Computed values

Cd₂SnPbPSb₃ (P1) was studied in DFT (LDA), where its N(E) within ~0.4 eV of E_F equals 0.153 states/eV per atom. Within BEEF-vdW, BaSrLa₂Pt₈ (Immm) is found to have a N(E) within ~0.4 eV of E_F of 0.611 states/eV per atom. Within DFT-r2SCAN, Ta5Ni (P-1) is found to have a N(E) within ~0.4 eV of E_F of 0.856 states/eV per atom and a highest Gamma-point phonon wavenumber of the calculated cell of 192.7 cm⁻¹. Mg₄ZnCd₃Hg₄ (P4̄3m) was studied in DFT (LDA), where its N(E) within ~0.4 eV of E_F equals 0.364 states/eV per atom. Within DFT (LDA), LaLu₂Ga₂ (Fmmm) is found to have a N(E) within ~0.4 eV of E_F of 0.873 states/eV per atom. MgCdGe₂Bi₄ (I4̄) was studied in TM, where its N(E) within ~0.4 eV of E_F equals 0.139 states/eV per atom. Co₉Al₂Ga (Immm) was studied in DFT-r2SCAN, where its N(E) within ~0.4 eV of E_F equals 0.749 states/eV per atom, its spin polarization near the Fermi level equals -60.36 %, its modulus of rigidity (Hill average) equals 91.70 GPa, its aggregate Young's modulus Y (VRH) equals 236.1 GPa, its highest Gamma-point phonon wavenumber of the calculated cell equals 365.4 cm⁻¹ and its largest single-site spin moment (m_max) equals 2.162 μB. Pd2PtSn4 (C2/m) was studied in SG4, where its N(E) within ~0.4 eV of E_F equals 0.350 states/eV per atom and its energy relative to the composition-weighted average of Pd₃Sn₄ and Pt₃Sn₄ in their C2/m forms equals -19.78 meV per atom. Within TPSS, B2 CoHf (Pm-3m) is found to have a N(E) within ~0.4 eV of E_F of 0.670 states/eV per atom, a spin polarization near the Fermi level of 35.08 % and a largest single-site spin moment (m_max) of 1.126 μB. TiMo2GaC2 (P63/mmc) was studied in DFT-HSE06, where its N(E) within ~0.4 eV of E_F equals 0.328 states/eV per atom. SrCaLa₄In₂N₂ (I4/mmm) was studied in HISS, where its N(E) within ~0.4 eV of E_F equals 0.280 states/eV per atom, its modulus of rigidity (Hill average) equals 48.23 GPa, its aggregate Young's modulus Y (VRH) equals 116.5 GPa, its highest Gamma-point phonon wavenumber of the calculated cell equals 393.7 cm⁻¹, its Poisson's ratio from the Hill-averaged bulk and shear moduli equals 0.208 and its longitudinal sound speed in the polycrystalline material equals 4.741 km/s. Ti6HfNb2In3 (Cmmm) (+2.4% biaxial strain in the (001) plane, other dimensions held) was studied in rev-vdW-DF2, where its N(E) within ~0.4 eV of E_F equals 1.260 states/eV per atom. MnIn4 (Im-3m) was studied in TPSS, where its N(E) within ~0.4 eV of E_F equals 0.402 states/eV per atom and its largest single-site spin moment (m_max) equals 2.421 μB. Within BLYP, GaBNSb (Cm) is found to have a N(E) within ~0.4 eV of E_F of 0.135 states/eV per atom. AgSe (C2/m) was studied in vdW-DF3-opt2, where its N(E) within ~0.4 eV of E_F equals 0.431 states/eV per atom. SrRu2GeAs (I4mm) was studied in r2SCAN+SOC, where its N(E) within ~0.4 eV of E_F equals 0.464 states/eV per atom.